Simulation summary

When CaSnTe2 (space group P4/mmm) (-1.5% biaxial strain in the (001) plane) is calculated with revTPSS, the E(ε) − E(0) is 5.589 meV per atom and the direction-averaged in-plane stress σ_ip (positive for tension) is -1.900 GPa.

When 3R-MoSe2 (space group No. 160) (uniaxial strain ∥ [1-100]: +1.5%, transverse dimensions constant) is calculated with optB86b-vdW, the E(ε) − E(0) is 2.311 meV per atom and the uniaxial stress (+ tensile, − compressive) is 2.530 GPa.

When YRhTe (space group F-43m) (-2.4% biaxial strain in the (111) plane, other dimensions held) is calculated with DFT-LDA, the E(ε) − E(0) is 23.61 meV per atom and the direction-averaged in-plane stress σ_ip (positive for tension) is -7.338 GPa.

When Cd1 Mg2 Te4 Zn1 (space group No. 25) (+1.12% shear, axes [010] and [100]) is calculated with DFT (PBEsol), the E(ε) − E(0) is 0.108 meV per atom and the shearing stress (τ) is 0.096 GPa.

We ran DFT (PBEsol) on Se2 Si1 (space group No. 122) (ε_biax = +3.6% in the (001) plane, all other strains zero) and found that its E(ε) − E(0) is 7.408 meV per atom and its direction-averaged in-plane stress σ_ip (positive for tension) is 1.283 GPa.

When Br1 F2 Rb1 (space group No. 194) (+2.25% shear, axes [0001] and [1-100]) is calculated with DFT (PBEsol), the E(ε) − E(0) is -0.039 meV per atom and the shearing stress (τ) is -0.020 GPa.

When Na2 O6 Se1 Si1 (space group No. 146) (ε_biax = +2.25% in the (11-20) plane, all other strains zero) is calculated with r2SCAN meta-GGA, the E(ε) − E(0) is 8.073 meV per atom and the direction-averaged in-plane stress σ_ip (positive for tension) is 5.155 GPa.

When CuBC4N4 (space group P-43m) (+1.2% biaxial strain in the (111) plane) is calculated with DFT (PBEsol), the E(ε) − E(0) is 0.836 meV per atom and the direction-averaged in-plane stress σ_ip (positive for tension) is 0.765 GPa.

When Al2 As3 B1 (space group No. 44) (ε_biax = +1% in the (100) plane, all other strains zero) is calculated with TM, the E(ε) − E(0) is 2.828 meV per atom and the direction-averaged in-plane stress σ_ip (positive for tension) is 2.309 GPa.

When ordered In0.5Al0.5Sb (space group No. 115) (-1.6% (001) biaxial strain) is calculated with LAK, the E(ε) − E(0) is 5.332 meV per atom and the direction-averaged in-plane stress σ_ip (positive for tension) is -1.282 GPa.

We ran r²SCAN+SOC on Ag2 Rb2 Se1 Te1 (space group No. 187) (-2% (10-10) biaxial strain) and found that its E(ε) − E(0) is 4.104 meV per atom and its direction-averaged in-plane stress σ_ip (positive for tension) is -1.054 GPa.

We ran DFT-LDA on Ca1 Cl4 Cs1 Rb1 (space group No. 107) (+1.2% (001) biaxial strain) and found that its E(ε) − E(0) is 1.664 meV per atom and its direction-averaged in-plane stress σ_ip (positive for tension) is 0.695 GPa.

We ran DFT (PBEsol) on TaAs (space group I41md) (+4.5% shear strain between [001] and [110]) and found that its E(ε) − E(0) is 9.552 meV per atom and its shearing stress (τ) is 4.186 GPa.

We ran r2SCAN meta-GGA on ZnAl2O4 spinel (space group Fd-3m) (-1% biaxial strain in the (110) plane) and found that its E(ε) − E(0) is 2.540 meV per atom and its direction-averaged in-plane stress σ_ip (positive for tension) is -4.353 GPa.

When O1 S3 Si2 (space group No. 5) (ε_biax = +3% in the (010) plane, all other strains zero) is calculated with PET-OMAD-S (machine-learned potential), the E(ε) − E(0) is 9.393 meV per atom and the direction-averaged in-plane stress σ_ip (positive for tension) is 2.311 GPa.

We ran vdW-DF-cx on spinel CdIn2O4 (-1% (110) biaxial strain) and found that its E(ε) − E(0) is 1.746 meV per atom and its direction-averaged in-plane stress σ_ip (positive for tension) is -1.960 GPa.

When Ag1 Au1 Ba2 Sb2 (space group No. 7) (uniaxial strain ∥ [100]: +1%, transverse dimensions constant) is calculated with r2SCAN meta-GGA, the E(ε) − E(0) is 0.692 meV per atom and the uniaxial stress (+ tensile, − compressive) is 0.690 GPa.

When NbO (space group Pm-3m) (-1% uniaxial strain along [111]) is calculated with PET-MAD-S 1.6 (machine-learned potential), the E(ε) − E(0) is 0.828 meV per atom and the uniaxial stress (+ tensile, − compressive) is -2.181 GPa.

When Cs2 La2 S1 Se3 (space group No. 156) (ε_biax = +1.5% in the (0001) plane, all other strains zero) is calculated with PET-MAD-S 1.6 (machine-learned potential), the E(ε) − E(0) is 4.026 meV per atom and the direction-averaged in-plane stress σ_ip (positive for tension) is 1.190 GPa.

When Al2 As4 Sr3 (space group No. 15) (+0.75% (100) biaxial strain) is calculated with PET-OMat-S (machine-learned potential), the E(ε) − E(0) is 0.795 meV per atom and the direction-averaged in-plane stress σ_ip (positive for tension) is 0.619 GPa.

We ran BEEF-vdW on rhombohedral LaFeO3 (space group R-3c) (-2.4% biaxial strain in the (0001) plane) (remark: doubtful) and found that its E(ε) − E(0) is 11.04 meV per atom and its direction-averaged in-plane stress σ_ip (positive for tension) is -6.407 GPa.

We ran HSE06 hybrid DFT on Hf1 In6 Sc4 Ti1 (space group No. 139) (+1.5% (001) biaxial strain) (remark: doubtful) and found that its E(ε) − E(0) is 4.569 meV per atom and its direction-averaged in-plane stress σ_ip (positive for tension) is 2.113 GPa.

We ran r²SCAN+D3(BJ) on Br3 I1 Nb2 O2 (space group No. 1) ([010] axis strained uniaxially by +1%) and found that its E(ε) − E(0) is 0.740 meV per atom and its uniaxial stress (+ tensile, − compressive) is 0.984 GPa.

We ran GFN1-xTB (tight binding) on W3MoS3Se5 (space group P3m1) (-1% biaxial strain in the (0001) plane) (remark: doubtful: it relaxed to a cell whose proportions differ from the given one's by over 8%) and found that its E(ε) − E(0) is 2.325 meV per atom and its direction-averaged in-plane stress σ_ip (positive for tension) is -2.095 GPa.

We ran r2SCAN meta-GGA on Cl5 F3 Pd2 (space group No. 8) (ε_biax = -3.6% in the (001) plane, all other strains zero) and found that its E(ε) − E(0) is 17.08 meV per atom and its direction-averaged in-plane stress σ_ip (positive for tension) is -4.366 GPa.

When cubic CsCaBr3 ([001] axis strained uniaxially by +1%) is calculated with r²SCAN+D3(BJ), the E(ε) − E(0) is 0.492 meV per atom and the uniaxial stress (+ tensile, − compressive) is 0.483 GPa.

We ran r²SCAN+D3(BJ)-ATM on Rb2TlInO4 (space group P2/m) (-1% biaxial strain in the (010) plane) and found that its E(ε) − E(0) is 1.644 meV per atom and its direction-averaged in-plane stress σ_ip (positive for tension) is -1.659 GPa.

When WC-type TaC (space group P-6m2) (+2.25% shear strain between [11-20] and [1-100]) is calculated with PET-OMat-S (machine-learned potential), the E(ε) − E(0) is 2.580 meV per atom and the shearing stress (τ) is 3.271 GPa.

When γ-TeO2 ([100] axis strained uniaxially by -1.2%) is calculated with AM05, the E(ε) − E(0) is 0.534 meV per atom and the uniaxial stress (+ tensile, − compressive) is -0.556 GPa.

When C1 Ge4 Si1 (space group No. 156) ([1-100] axis strained uniaxially by +2.25%) is calculated with HISS, the E(ε) − E(0) is 4.637 meV per atom and the uniaxial stress (+ tensile, − compressive) is 3.622 GPa.

We ran r2SCAN meta-GGA on Mg1 O6 V2 (space group No. 12) (-0.8% (001) biaxial strain) (remark: doubtful: this method may have relaxed the cell to another structure than the given one) and found that its E(ε) − E(0) is 0.297 meV per atom and its direction-averaged in-plane stress σ_ip (positive for tension) is -0.414 GPa.

When Au1 Cs1 F6 (space group No. 166) (ε_biax = +1% in the (0001) plane, all other strains zero) is calculated with r2SCAN meta-GGA, the E(ε) − E(0) is 0.461 meV per atom and the direction-averaged in-plane stress σ_ip (positive for tension) is 0.381 GPa.